{"compound": "monoclinic Ni2Pd", "space_group": "P2/m", "method": "MACE-MPA-0 (machine-learned potential)", "G_VRH [GPa]": 67.82, "VRH Young's modulus [GPa]": 181.5, "Hill-averaged Poisson ratio": 0.338, "longitudinal sound velocity v_l (polycrystalline) [km s⁻¹]": 5.291, "transverse elastic wave velocity in the polycrystal [km s⁻¹]": 2.618, "elastic Debye temperature θ_D [K]": 376.8}
{"compound": "monoclinic CoPtNi6Si8", "space_group": "Pm", "method": "PET-OMat-S (machine-learned potential)", "G_VRH [GPa]": 64.82, "VRH Young's modulus [GPa]": 172.6, "Hill-averaged Poisson ratio": 0.331, "longitudinal sound velocity v_l (polycrystalline) [km s⁻¹]": 6.101, "transverse elastic wave velocity in the polycrystal [km s⁻¹]": 3.065, "elastic Debye temperature θ_D [K]": 441.0}
{"compound": "cubic Hf3GaC", "space_group": "Pm-3m", "method": "PET-OMat-S (machine-learned potential)", "G_VRH [GPa]": 67.69, "VRH Young's modulus [GPa]": 175.6, "elastic stiffness constant C11 [GPa]": 257.6, "elastic stiffness constant C12 [GPa]": 87.30, "elastic stiffness constant C44 [GPa]": 58.03, "Hill-averaged Poisson ratio": 0.297}
{"compound": "trigonal AlGa2N2P", "space_group": "P3m1", "method": "MACE-MPA-0 (machine-learned potential)", "G_VRH [GPa]": 55.24, "VRH Young's modulus [GPa]": 141.5, "elastic stiffness constant C11 [GPa]": 172.0, "elastic stiffness constant C12 [GPa]": 60.76, "elastic stiffness constant C13 [GPa]": 66.08, "elastic stiffness constant C33 [GPa]": 256.8}
{"compound": "rhombohedral Mg2AsBiO6", "space_group": "R3", "system": "fixed Mg2ScBiO6 cell", "method": "MACE-MPA-0 (machine-learned potential)", "G_VRH [GPa]": 56.13, "VRH Young's modulus [GPa]": 145.8, "elastic stiffness constant C11 [GPa]": 219.6, "elastic stiffness constant C12 [GPa]": 92.80, "elastic stiffness constant C13 [GPa]": 72.02, "elastic stiffness constant C33 [GPa]": 182.9}
{"compound": "rhombohedral Cu3AuSn6", "space_group": "R-3m", "method": "PET-OMat-S (machine-learned potential)", "G_VRH [GPa]": 19.57, "VRH Young's modulus [GPa]": 53.47, "elastic stiffness constant C11 [GPa]": 89.81, "elastic stiffness constant C12 [GPa]": 57.16, "elastic stiffness constant C13 [GPa]": 50.19, "elastic stiffness constant C33 [GPa]": 104.6}
{"compound": "rhombohedral MnPt7", "space_group": "R-3m", "method": "DFT-PBEsol", "G_VRH [GPa]": 86.33, "VRH Young's modulus [GPa]": 233.7, "elastic stiffness constant C11 [GPa]": 392.7, "elastic stiffness constant C12 [GPa]": 211.4, "elastic stiffness constant C13 [GPa]": 196.2, "elastic stiffness constant C33 [GPa]": 399.4}
{"compound": "tetragonal AgCuHgPbS4", "space_group": "I-4", "method": "PET-OMAD-S (machine-learned potential)", "G_VRH [GPa]": 15.91, "VRH Young's modulus [GPa]": 43.86, "elastic stiffness constant C11 [GPa]": 73.33, "elastic stiffness constant C12 [GPa]": 55.22, "elastic stiffness constant C13 [GPa]": 54.38, "elastic stiffness constant C33 [GPa]": 68.63}